amorphous InGaZnO4, Ga atom (bonded to 5 O; 2.92 Å from the defect) at interstitial H (charge -1; as a hydroxyl; nearest metals Ga at 2.4 Å, Zn at 2.7 Å, In at 2.7 Å, Ga at 2.9 Å and Ga at 3.0 Å); r2SCAN meta-GGA (remark: not checked against measurements; a learned potential made the glass; metals trap two of the electrons, and in HSE06 such forms are almost never as stable as charge +1; includes a lasting rearrangement of the glass; without the cell's charged background, about 0.2 eV higher per unit of positive charge; with the core hole its sign may differ); initial-state Ga 1s binding-energy shift (relative to its element's mean in the defect-free film) 0.21 eV; initial-state Ga 1s binding-energy shift (relative to the same atom without the defect) -0.22 eV
amorphous Ga2O3, O atom (bonded to 3 Ga; 3.98 Å from the defect) at an O vacancy holding two H (charge 0; as two H on metals; the missing O was bonded to 3 Ga; nearest metals Ga at 1.7 Å, Ga at 1.9 Å, Ga at 2.1 Å, Ga at 2.9 Å and Ga at 3.2 Å); r2SCAN meta-GGA (remark: such values missed their lab check; a learned potential made the glass); quadrupole coupling C_Q of ¹⁷O 4.43 MHz; field-gradient asymmetry η 0.56
thermal ALD of IrSi on Si-terminated IrSi(011) (axes b < a < c) from Ir(CH2CHCH2)(CO)3, then SiH4, then H2, doses: 10 Pa for 2 s then 100 Pa for 10 s then 100 Pa for 10 s, with 5 s purges; a mean-field microkinetic model on r²SCAN+rVV10//rev-vdW-DF2 (worse than guessing on published processes) (remark: this model missed its lab check; growth from the precursor alone may be false; the model has no sink for the precursor's carbon, so any that stays limits growth; unlimited, CVD-like growth from an endless supply of gas, off the film's composition, with solid C favoured); net Ir growth per cycle (400 °C) 20 atoms/nm²; net Si growth per cycle (400 °C) 34 atoms/nm²
the reaction Mo(OH)N* + H* → MoN* + H2O* on Mo/N-terminated β-Mo2N(001); harmonic transition-state theory on optB88-vdW//rev-vdW-DF2 (remark: the same calculation in rev-vdW-DF2 missed its lab check on barriers; the program warned about an electronic state; the saddle is only one stage's, and another may be higher; DFT didn't follow the whole path); log10 of the forward rate constant in s⁻¹ (200 °C, per site at unit coverages) -11.3; log10 of the forward rate constant in s⁻¹ (300 °C, per site at unit coverages) -6.9; log10 of the forward rate constant in s⁻¹ (400 °C, per site at unit coverages) -3.9; log10 of the backward rate constant in s⁻¹ (300 °C, per site at unit coverages) 7.5